Calculations on BaO4I2 [#68] with r2SCAN yield a ΔHf of -1.10 eV/atom. With rVV10, we obtain for Zr2S2SeTe [#156] a ΔHf of -1.39 eV/atom. Calculations on PdBa [#166] with LAK yield a ΔHf of -0.51 eV/atom. Calculations on Mg2Hg4Se5S [Cm] with PET-OMAD-S (machine-learned potential) yield a ΔHf of -0.54 eV/atom. With r2SCAN, we obtain for AlInO3 [#148] a ΔHf of -2.57 eV/atom. Calculations on Ag2MgSiS4 [#111] with PET-OMAD-S (machine-learned potential) yield a ΔHf of -0.64 eV/atom. With PBEsol, we obtain for MgGa2Te4 [I-4] a ΔHf of -0.44 eV/atom. Calculations on BiHgNaBr3Cl3 [#1] with SOGGA (remark: doubtful: it includes the strain energy of another functional's geometry) yield a ΔHf of -0.99 eV/atom. Calculations on Cu2GaAl [C2/m] with HSE06 yield a ΔHf of -0.08 eV/atom. With PBEsol+D3(BJ), we obtain for SnIn2MgAs4 [#121] a ΔHf of -0.18 eV/atom. Calculations on VW5N6 [#187] with optB86b-vdW yield a ΔHf of -0.51 eV/atom. Calculations on ordered CoSn0.25Ge1.75 [#215] with LDA yield a ΔHf of -0.21 eV/atom. Calculations on AlYTe2 [#6] with LDA yield a ΔHf of -1.00 eV/atom. With PET-MAD-S 1.6 (machine-learned potential), we obtain for ordered Cs0.5Na2.5Bi [#156] a ΔHf of -0.49 eV/atom. Calculations on HfSc2MgO6 [#146] with r2SCAN+rVV10 yield a ΔHf of -3.68 eV/atom. Calculations on Al2CuAgSe4 [#82] with vdW-DF2 yield a ΔHf of -0.73 eV/atom. With LDA, we obtain for Zn3HfMg2 [#123] a ΔHf of -0.14 eV/atom. Calculations on NiMoZrHf [#99] with PBEsol yield a ΔHf of -0.24 eV/atom. Calculations on K2GeF2Cl4 [#139] with PBEsol yield a ΔHf of -1.87 eV/atom. With r2SCAN, we obtain for PbMg3SSe3 [Pmm2] a ΔHf of -1.22 eV/atom. Calculations on FrCsAgInCl6 [F-43m] with PBEsol+SOC (remark: doubtful: it includes the strain energy of another functional's geometry) yield a ΔHf of -1.42 eV/atom. Calculations on Pb6S2Te3Se [#8] with PET-OMat-S (machine-learned potential) yield a ΔHf of -0.47 eV/atom. With PBEsol, we obtain for InPS4 [#82] a ΔHf of -0.40 eV/atom. With HSE06+D3(BJ), we obtain for AuAgCl4 [#15] a ΔHf of -0.45 eV/atom. With PBEsol, we obtain for Rb2BaMgSb2 [P-4m2] a ΔHf of -0.59 eV/atom. Calculations on AlTi4AsN2 [#187] with MS-B86bl yield a ΔHf of -1.18 eV/atom. Calculations on VAlO2 [R-3m] with PBEsol yield a ΔHf of -1.99 eV/atom. With PBEsol, we obtain for Sc3Ru2In3 [P-62m] a ΔHf of -0.43 eV/atom. With SCAN+rVV10, we obtain for RaP2O6 [#162] a ΔHf of -2.57 eV/atom. With r2SCAN, we obtain for AuCu3I4 [#215] a ΔHf of -0.23 eV/atom. Calculations on NiPd2Si6 [#164] with r2SCAN yield a ΔHf of -0.19 eV/atom. With PBEsol, we obtain for AcRbTe2 [#194] a ΔHf of -1.45 eV/atom.